Computed values

Task: estimate the r2SCAN+rVV10 result for the reaction Si-Si + H2S → Si-SH + H-Si of one molecule with one Si-Si bond in hydrogenated amorphous silicon, with 10% H (modelled as H12Si108) (at one 2.36 Å bond picked as typical, with the attacked Si bonded to 4 Si, and the leaving Si to 4 Si at angles of 88°, 102° and 111° to the bond) (remark: a learned potential made the glass; other bonds change too; some cells of the glass have a lower form).
Answer: ZPVE contribution to the reactant-complex energy (w.r.t. the infinitely separated molecule and glass) 0.07 eV, zero-point energy (ZPE) contribution to the transition state energy, referenced to the isolated molecule and the empty glass -0.06 eV and zero-point energy correction to the reaction energy (relative to the free gas and the empty glass) 0.03 eV

Q: What does r2SCAN+rVV10 give for the reaction Si-O + HCl → Si-Cl + H-O of one molecule with one Si-O bond in Hf2Si2O5N2 (amorphous) (at one 1.6 Å bond picked for a low transition state and for a low product, with the attacked Si bonded to 3 O and 1 N, and the leaving O to 1 Si and 1 Hf at an angle of 137° to the bond) (remark: a learned potential made the glass)?
A: The ZPVE contribution to the reactant-complex energy (w.r.t. the infinitely separated molecule and glass) is 0.07 eV.

Task: estimate the r2SCAN+rVV10 result for the reaction Si-N + CH3OH → Si-OCH3 + H-N of one molecule with one Si-N bond in amorphous SiOCN with 11% H (modelled as Si40O40N18C10H14) (at one 1.74 Å bond picked for a low transition state, with the attacked Si bonded to 1 O and 3 N, and the leaving N to 3 Si at angles of 110° and 115° to the bond) (remark: the glass is a bond-switching model).
Answer: ZPVE contribution to the reactant-complex energy (w.r.t. the infinitely separated molecule and glass) 0.05 eV